Simulation summary

## adsorbate-free Mo (110) facet, surface Mo atom (bonded to 10 Mo, and to Cl of the adsorbate; 0.1 Å above the adsorbate-free surface's top heavy atom; one of 7 alike) beside the adsorbed product of the step MoCl4* → MoCl3* + Cl* (earlier: MoCl5 dissociates at its bond to Cl), adsorbed at an areal density of 0.89/nm²
r2SCAN ΔSCF on r2SCAN+rVV10 geometries results
remark: its lab check passed, but had no case like this; the product may have lower forms
Fermi-referenced Mo 3d5/2 XPS binding energy calibrated to a single measured peak: 227.75 eV
Mo 3d5/2 chemical shift referenced to the substrate's own Mo 3d5/2 line: -0.15 eV
ΔBE_initial(Mo 3d5/2) vs. substrate peak: -0.02 eV
final-state contribution to the Mo 3d5/2 core-level shift relative to the substrate peak: -0.13 eV

## bare Cu(111), reaction Ru(EtCp)2 → C14H17Ru* + H* (by C-H scission; Ru(EtCp)2 = bis(ethylcyclopentadienyl)ruthenium) at a full inhibitor layer of ethanethiol (bound by EtSH → C2H5S* + ½ H2; 6.1 per nm²), less one molecule per cell,, 1.48 nm² cell, gas at 10 Pa
transition-state theory on optB88-vdW//r2SCAN+rVV10 results
remark: not checked against measurements; with estimated vibrations
Arrhenius activation energy at 250 °C, relative to the adsorbed state: 1.59 eV
common logarithm of the forward reaction rate coefficient (per second, from the adsorbed state) at 250 °C: -1.4
log10 of the backward rate constant (s⁻¹) at 250 °C: 9.1
log10 of the reactive sticking coefficient at 250 °C: -11.1

## α-cristobalite SiO$_2$(101) surface with 4.9 single silanol groups per nm², band of the antisymmetric C-H stretch of CH3 bonded to N (the lower in wavenumber of 2 such; 3 modes per cell) at the reacting site after the step O-Hf(C5H5)(NMe2)2* → O-HfH(C5H5)(NMe2)* + MeN=CH2 (earlier: HfCp(NMe2)3 binds at O-H and loses NMe2 as HNMe2), 1.6 nm² supercell
PBEsol results
remark: not checked against measurements; the product may have lower forms; rough, from few k-points
integrated IR absorption intensity per cell, summed over both in-plane polarisations: 120 km/mol

## Cl occupying the oxygen site in a-InGaZnO$_4$, charge -1, as a chloride ion, with two electrons trapped near it, with Cl bonded to In at 2.60 Å
r2SCAN results
remark: a learned potential made the glass; the ion has left its site, so it's more like an interstitial near a neutral vacancy
highest harmonic vibrational frequency of the defect atoms (host fixed): 197 cm^-1
net atomic charge of that Cl from Bader analysis: -0.71 e

## bare (0001) face of ruthenium, reaction Ru(EtCp)2 → C14H17Ru* + H* (by C-H scission; Ru(EtCp)2 = bis(ethylcyclopentadienyl)ruthenium) at a full inhibitor layer of hexanethiol (bound by HexSH → C6H13S* + ½ H2; 5.7 per nm²), less one molecule per cell,, 1.57 nm² surface unit cell
r2SCAN+rVV10 results
remark: not checked against measurements
E$_{TS}$ relative to the separated reactants: 0.96 eV
ΔE‡ (from the adsorbed state): 1.52 eV
shift of the transition-state energy by the inhibitor, inhibited less uninhibited surface, each at its best site: 3.25 eV
reaction energy from the separated reactants to the adsorbed products: 0.21 eV

## periclase (magnesium oxide), As$_{O}$ defect, charge-neutral paramagnetic centers with 1 unpaired electron, N$_{def}$ = 1×10^20 cm^-3
HSE06 (partly with r2SCAN force constants) + T-matrix and Boltzmann transport results
remark: the same calculation in r2SCAN missed its lab check; leaves out scattering by the defect's spin or reorientation
lattice thermal conductivity at 300 K with defect scattering from the mass difference only: 45.8 W m-1 K-1
LTC at 300 K with the defect modelled solely by changes in interatomic force constants: 33.1 W m-1 K-1

## hydroxylated monoclinic HfO$_2$($\bar{1}$11) surface (2.3 terminal OH/nm², 2.3 bridging OH/nm²), surface Hf atom (bonded to 6 O, and to F of the adsorbate; 1.6 Å below the adsorbate-free surface's top heavy atom; one of 2 alike) beside intact adsorbed HfF4, adsorbed at an areal density of 0.76/nm²
HSE06 ΔSCF on r2SCAN+rVV10 geometries results
remark: its lab check passed, but had no case like this; its calibration, in a metal, may not carry over; less sure for a transition metal in a compound
binding energy E$_b$ of the hafnium 4f7/2 level with respect to the vacuum level of the surface without adsorbates (calibrated to one measured line): 21.58 eV

## the reaction 9 AlH3(N(CH3)3)(g) + Co2(CO)8(g) → Co2Al9(s) + 9 N(CH3)3(g) + 8 CO(g) + 27/2 H2(g)
ωB97M-V with measured sublimation enthalpies and rev-vdW-DF2's formation energy of the solid results
remark: this method missed its lab check
heat of reaction at 298 K (ΔH): -1.40 eV

## clean Si(100)-p(2×2) with buckled dimers, surface Si atom (bonded to 3 Si, and to Si of the adsorbate; 0.3 Å below the adsorbate-free surface's top heavy atom) beside reacted trisilylamine (split into H8NSi3 (on Si) and H (on Si)), adsorbed at an areal density of 0.85/nm²
PBEsol ΔSCF on r2SCAN+rVV10 geometries results
remark: its lab check passed, but had no case like this; other products may be lower
binding energy E$_b$ of the silicon 2p3/2 level with respect to the vacuum level of the surface without adsorbates (calibrated to one measured line): 104.50 eV
Si 2p3/2 chemical shift referenced to the substrate's own Si 2p3/2 line: 0.16 eV

## gas-phase ion-pair formation e⁻ + HfCpCl2 → HfCl2⁺ + Cp⁻ + e⁻
CCSD(T)//ωB97X-D3(BJ) results
remark: not checked against measurements
thermochemical threshold at 0 K: 10.43 eV